Calculated properties

HSE06 on r2SCAN geometries predicts that the As recoil in gallium arsenide [F-43m, #216] (bonded to 4 Ga, 144-atom cell at 0 K, kicked along [1 0.08 0.09], 55° from pointing at a bonded neighbour, on a line that passes 1.5 Å from the Ga atom 4.5 Å ahead, one trajectory after a recoil of 14.3 eV) (remark: not checked against measurements) has a total formation energy of the relaxed residual defects of 7.29 eV.